{"formula": "capture of a free electron by vapor-phase MoH(CO)₂ with dissociation to MoH(CO)⁻ + CO", "xc": "r²SCAN-D4//ωB97X-D3(BJ)", "remark": "not checked against measurements; a ground state's spin is unsure", "E_th (thermochemical, 0 K) [eV]": 0.96}